First-principles data

When In3NAs2 [Immm] is calculated with SCAN, the volume is 19.4 Å³ per atom.
We ran PBEsol on AuInSe2 [P-4m2] and found that its volume is 27.2 Å³ per atom.
When ordered PbS0.2Se0.4Te0.4 [R3m] (under biaxial strain of +1.2% in the (0001) plane) is calculated with GFN1-xTB (tight binding), the volume is 27.1 Å³ per atom.
When ordered W0.5Mo0.5S1.5Te0.5 [P3m1] (under biaxial strain of +1.6% in the (0001) plane) is calculated with MACE-MPA-0+D3(BJ) (machine-learned potential), the volume is 19.6 Å³ per atom.